First-principles data

Formula, Space group, Method, Formation energy from the elements [eV per atom]
orthorhombic Sr7SnP6, Ibam, r²SCAN+rVV10, -1.1
monoclinic NaZnInF4, P2_1/m, r2SCAN, -2.5